compound, space group, theory, remark, result
CsTiO6Br, P312, MACE-MPA-0 (machine-learned potential), -, elastic constant C44 1.07 GPa; Poisson's ratio (Hill average) 0.399; longitudinal speed of sound in a polycrystal 3.473 km/s; transverse speed of sound in a polycrystal 1.427 km/s; elastic Debye temperature 185.1 K
rhombohedral RbCd₄P₂As, R-3m, PBEsol, -, elastic constant C44 18.92 GPa; Poisson's ratio (Hill average) 0.276; longitudinal speed of sound in a polycrystal 3.619 km/s; transverse speed of sound in a polycrystal 2.012 km/s; elastic Debye temperature 227.6 K
tetragonal CaLuRh₂, P4/mmm, PET-OMat-S (machine-learned potential), -, elastic constant C44 32.12 GPa; Poisson's ratio (Hill average) 0.297; longitudinal speed of sound in a polycrystal 3.890 km/s; transverse speed of sound in a polycrystal 2.091 km/s; elastic Debye temperature 258.1 K
tetragonal Ag₂InBSe₄, I-4, MACE-MPA-0 (machine-learned potential), -, elastic constant C44 17.81 GPa; Poisson's ratio (Hill average) 0.378; longitudinal speed of sound in a polycrystal 3.578 km/s; transverse speed of sound in a polycrystal 1.585 km/s; elastic Debye temperature 183.9 K
cubic Gd₃ScS, Pm-3m, HSE06, -, elastic constant C44 27.33 GPa; largest spin moment on one atom 7.319 μB; Poisson's ratio (Hill average) 0.242; longitudinal speed of sound in a polycrystal 4.168 km/s; transverse speed of sound in a polycrystal 2.432 km/s; elastic Debye temperature 256.6 K
cubic CoIr₇, Fm-3m, PBEsol, -, elastic constant C44 252.9 GPa; largest spin moment on one atom 1.525 μB; Poisson's ratio (Hill average) 0.225; longitudinal speed of sound in a polycrystal 5.336 km/s; transverse speed of sound in a polycrystal 3.178 km/s; elastic Debye temperature 437.8 K
rhombohedral Lu₂BiTe, R-3m, SevenNet-l3i5 (machine-learned potential), -, elastic constant C44 37.41 GPa; Poisson's ratio (Hill average) 0.318; longitudinal speed of sound in a polycrystal 2.757 km/s; transverse speed of sound in a polycrystal 1.426 km/s; elastic Debye temperature 154.0 K
Au5Cu4, I4/mmm, EAM (force field), doubtful: it relaxed to a cell whose proportions differ from the given one's by over 8%, elastic constant C44 56.83 GPa; Poisson's ratio (Hill average) 0.388; longitudinal speed of sound in a polycrystal 3.493 km/s; transverse speed of sound in a polycrystal 1.496 km/s; elastic Debye temperature 204.9 K
trigonal Sb₄Se₄BrCl₃, P3m1, PET-OMat-S+D3(BJ) (machine-learned potential), -, elastic constant C44 8.13 GPa; highest zone-centre vibration of the computed cell 221.3 cm⁻¹; energy of mixing from SbSeCl and SbSeBr in the P3m1 structure 0.728 meV/atom; Poisson's ratio (Hill average) 0.273
Sn2GeSi, R3m, LDA, -, elastic constant C44 31.01 GPa; Poisson's ratio (Hill average) 0.260; Vickers hardness (empirical estimate) 5.168 GPa; longitudinal speed of sound in a polycrystal 4.539 km/s; transverse speed of sound in a polycrystal 2.586 km/s; elastic Debye temperature 283.8 K
rhombohedral LiCo₂IO₆, R3, SevenNet-0 (machine-learned potential), doubtful: it relaxed to a cell whose proportions differ from the given one's by over 8%, elastic constant C44 13.83 GPa; Poisson's ratio (Hill average) 0.359; longitudinal speed of sound in a polycrystal 4.570 km/s; transverse speed of sound in a polycrystal 2.143 km/s; elastic Debye temperature 322.6 K
AgAlTe2, P-4m2, PET-OMat-S (machine-learned potential), -, elastic constant C44 21.08 GPa; Poisson's ratio (Hill average) 0.336; longitudinal speed of sound in a polycrystal 3.518 km/s; transverse speed of sound in a polycrystal 1.750 km/s; elastic Debye temperature 185.2 K